{"compound": "AlCuPt2", "space_group": "#123", "system": "lithium dopant on an aluminum site, 12.5% Li-doped", "method": "rVV10", "mean density of states in a window of roughly ±0.4 eV centred on EF [states/eV per atom]": 0.267}
{"compound": "Hg2STe(1 1 0)", "space_group": "#122", "system": "4.4 Å thick film", "method": "r2SCAN meta-GGA", "electron affinity (EA) [eV]": 3.92}
{"compound": "CaO3(1 0 0)", "space_group": "#41", "system": "11.3 Å thick film", "method": "optB88-vdW", "remark": "doubtful: it includes the strain energy of another functional's geometry", "γ_surf [J/m²]": 0.84}
{"compound": "Ga2Se2Te", "space_group": "#109", "system": "platinum dopant on a gallium site, 1 in every 16 substituted", "method": "DFT (PBEsol)", "remark": "doubtful", "calculated largest Eg near the Fermi energy [eV]": 0.687}
{"compound": "ruthenium monoboride(10-10)", "space_group": "#194", "system": "12.3 Å thick film", "method": "SG4", "mean density of states in a window of roughly ±0.2 eV centred on EF [states/eV per atom]": 0.428}
{"compound": "Ba3SiO5", "space_group": "P-43m", "system": "Sb substituting for Si, 1 in 4", "method": "DFT (PBEsol)", "substitution energy [eV]": 6.63}
{"compound": "FeSe2Ti3Zr3", "space_group": "#157", "method": "r2SCAN+rVV10", "V/N [Å³/atom]": 17.3}
{"compound": "SrBe2P2", "space_group": "I4/mmm", "method": "DFT (PBEsol)", "GH [GPa]": 42.32, "Hill-averaged Young's modulus [GPa]": 106.9, "elastic modulus C11 [GPa]": 183.9, "elastic modulus C12 [GPa]": 12.95, "elastic modulus C13 [GPa]": 38.73}
{"compound": "LaPtAuSi2", "space_group": "P4/nmm", "system": "(100) surface, 6.5 Å film", "method": "r2SCAN+SOC", "remark": "doubtful: it includes the strain energy of another functional's geometry", "γ_surf [J/m²]": 1.38}
{"compound": "CrSi2Ti2", "space_group": "#127", "method": "DFT-LDA", "V/N [Å³/atom]": 13.5}
{"compound": "GeSi5", "space_group": "#38", "system": "gallium dopant on a germanium site, 1 in every 12 substituted", "method": "HSE06 hybrid DFT", "remark": "doubtful: the k-mesh, or the interpolation on it, may be too coarse", "calculated largest Eg near the Fermi energy [eV]": 0.771}
{"compound": "AgPd2Sn4", "space_group": "#166", "method": "HISS", "calculated band gap [eV]": 0.00}
{"compound": "LaPd2Sn2", "space_group": "C2/m", "system": "(110) surface, 13.0 Å film", "method": "r2SCAN+SOC", "remark": "doubtful: it includes the strain energy of another functional's geometry", "γ_surf [J/m²]": 1.10}
{"compound": "Mg3Sn3TaZn3Zr2", "space_group": "#2", "method": "DFT (PBEsol)", "V/N [Å³/atom]": 18.6}
{"compound": "Co2MoRu10Ta3", "space_group": "#139", "method": "SevenNet-0 (machine-learned potential)", "K0 [GPa]": 261}
{"compound": "CSb2Ti4", "space_group": "#139", "method": "DFT (PBEsol)", "lowest zone-center optical phonon frequency (negative if imaginary) [cm-1]": 74.36}
{"compound": "Pt2ScSi(0 1 0)", "space_group": "#63", "system": "14.6 Å thick film", "method": "PET-OMat-S (machine-learned potential)", "γ_surf [J/m²]": 1.73}
{"compound": "HfTaFe4", "space_group": "F-43m", "system": "neutral Ta vacancy, 24-atom cell", "method": "mBEEF", "mean density of states in a window of roughly ±0.4 eV centred on EF [states/eV per atom]": 0.668, "spin polarization P close to the Fermi level [%]": -16.75, "max. atomic spin moment ms [μB]": 2.394}
{"compound": "Ba3Hf2O7", "space_group": "#139", "system": "vanadium dopant on a hafnium site, 1 in every 4 substituted", "method": "WC", "remark": "doubtful", "net spin magnetization integrated over the cell [μB]": 1}
{"compound": "Mo9Pt2Ag", "space_group": "P2/m", "system": "neutral Ag-on-Pt antisite, 24-atom cell, from the pure elements", "method": "r2SCAN meta-GGA", "formation energy [eV]": 2.14}
{"compound": "As5La6P(0 1 0)", "space_group": "#12", "system": "12.9 Å thick film", "method": "HSE06 hybrid DFT", "remark": "doubtful: it includes the strain energy of another functional's geometry", "γ_surf [J/m²]": 1.17}
{"compound": "Ta5Nb4Pt", "space_group": "P4/mmm", "system": "(101) surface, 9.6 Å film", "method": "r2SCAN+SOC", "calculated band gap [eV]": 0.00}
{"compound": "Au6In2Sn", "space_group": "#12", "method": "vdW-DF3-opt1", "mean density of states in a window of roughly ±0.2 eV centred on EF [states/eV per atom]": 0.306}
{"compound": "FO4PW", "space_group": "#15", "system": "neutral oxygen-site vacancy (site 1 of 2), 28-atom supercell, referenced to the pure elements", "method": "HSE06 hybrid DFT", "remark": "doubtful: it includes the strain energy of another functional's geometry", "formation energy [eV]": 3.05}